magnesium tin nitride (P3m1, No. 156) (using the MgGeN2 cell parameters) was studied in PBEsol (remark: without LO-TO splitting), where its highest Γ-point phonon frequency equals 762 cm⁻¹. Measurements on unstrained ZnO (wurtzite, P63mc) find a band gap of 3.37 eV. Within HSE06@PBE, zinc oxide (+1.6% axial strain in the [1-100] direction) is found to have a computed electronic band gap of 2.43 eV. Br1 Lu1 P1 Sn1 (R3m, No. 160) (-0.75% axial strain in the [0001] direction) was studied in PBE, where its electronic density of states near the Fermi level (within about 0.2 eV) equals 0.585 states/eV per atom and its average vF equals 2.507 10⁵ m/s. Experiment gives HfSiO4 (hafnon, I41/amd) at ambient pressure a density of 6.97 g/cm³ (calculated from X-ray cell, synthetic). Within r2SCAN, hafnium silicate (P-421m, No. 113) (at p = 10 GPa) is found to have a length of lattice vector a of 4.421 Å, a c-axis lattice parameter of 5.914 Å, a crystallographic density Dx of 7.775 g/cm^3, a mean distance to the closest neighbouring atom of 1.813 Å, a smallest first-neighbour distance of oxygen of 1.764 Å and a largest O–ligand distance in the first coordination shell of 2.033 Å.